Task: estimate the r2SCAN+rVV10 result for Cs₂IrI₂Br₄ (I4/mmm).
Answer: magnetic moment on the iridium atom 0.46 μB and magnetic moment on the iodine atom 0.08 μB